Computed values

Ca4AsPO [#107] / DFT (r2SCAN) / electron effective mass 0.31 electron masses